When orthorhombic Rb5As2Br2 in Cmce is calculated with r2SCAN+rVV10, the nearest neighbours (As–As) is 2.41 Å, the nearest neighbours (Rb–Br) is 3.41 Å and the nearest neighbours (Rb–As) is 3.49 Å.

When Cs2BiPuO6 in Fm-3m is calculated with DFT-HSE06, the calculated band gap is 2.31 eV.

When trigonal HoErO2S in P3m1 is calculated with DFT-r2SCAN, the hole mass (in the ab plane) is 0.75 m_e and the hole mass (along c) is 5.7 m_e.

We ran DFT-r2SCAN on Zr2V4Sn3C3 in C2/c and found that its states at Fermi level with spin-orbit coupling is 0.56 per eV per atom.

We ran DFT-r2SCAN on orthorhombic Mn5Co6Ga in Cmmm and found that its elastic constant (C11) is 391 GPa, its elastic constant (C12) is 67.7 GPa, its elastic constant (C13) is 154 GPa, its elastic constant (C22) is 388 GPa, its elastic constant (C23) is 143 GPa and its elastic constant (C33) is 306 GPa.

We ran DFT-r2SCAN on ScMnCoSi2 in I-4m2 and found that its field gradient Vzz (Si) is -1.06 ×10²¹ V/m² and its field gradient's asymmetry (Si) is 0.24.

We ran DFT-r2SCAN on orthorhombic U3Fe2Si7 in Cmmm and found that its field gradient Vzz (Fe) is -2.35 ×10²¹ V/m² and its field gradient's asymmetry (Fe) is 0.28.

When Cr4AlGeC2 in P-6m2 is calculated with DFT-r2SCAN (remark: metallic, and in good metals electrons carry most of the heat), the bulk over shear modulus is 1.45, the longitudinal sound speed is 7.19 km/s, the transverse sound speed is 4.31 km/s, the mean sound speed is 4.77 km/s, the Debye temperature is 631 K and the minimum lattice thermal conductivity is 1.7 W/(m K).